Calculated properties

## 4H-SiC substrate with its polar faces covered by nitrided SiO<sub>2</sub>, C dangling bond (backed by three Si) with added F (charge 0; 0.2 Å into the 4H-SiC from the interface at the C face (000-1) of 4H-SiC; nearest its centre are C at 0.7 Å, F at 0.7 Å and Si at 2.1 Å) in a stack
PBEsol on HSE06 geometries results
remark: atoms' shifts narrowly missed their lab check; one small model of the interface
defect-induced initial-state C 1s core-level shift for one atom 0.7 Å from the defect center: 1.99 eV
defect-induced initial-state Si 2p core-level shift for one atom 2.1 Å from the defect center: 0.05 eV
defect-induced initial-state Si 2p core-level shift for one atom 2.2 Å from the defect center: 0.04 eV
defect-induced initial-state Si 2p core-level shift for one atom 2.4 Å from the defect center: 0.08 eV
defect-induced initial-state O 1s core-level shift for one atom 2.7 Å from the defect center: -0.22 eV
initial-state O 1s BE shift due to the defect for the atom with the lower of 2 distinct values 2.9 Å from its center: -0.13 eV